DFT results

r²SCAN gives Cl trapped at a vacancy of N in Ti2CN in I41/amd (Cl next to 6 Ti and 8 C and 4 N) a shortest Cl-Ti distance of 2.37 Å, a shortest Cl-C distance of 3.02 Å, a shortest Cl-N distance of 3.03 Å and a distance of Cl from the nearest ideal N site (a vacated one) of 0.00 Å.